In experiments on Bi2O3 (P21/c), the formation enthalpy is -573.9 kJ/mol. r²SCAN+rVV10 gives alpha-Bi2O3 (P21/c) (remark: doubtful: it includes the strain energy of another functional's geometry) a heat of formation of -1.40 eV per atom.

PBE predicts that neutral Li<sub>i</sub> in 2H-AlN (36-atom cell) has a maximum atomic displacement in the host lattice of 0.127 Å.